We ran r2SCAN+rVV10 on the 180° polarization domain wall on (11-20) in wurtzite-structure BeO (armchair domain wall between opposite polarities, -4% biaxial strain transverse to the polar axis) and found that its mean bond length of Be (inside a domain) is 1.606 Å, its mean bond length of Be (at the wall) is 1.596 Å and its mean bond length of Be (at the moving wall's transition state) is 1.593 Å.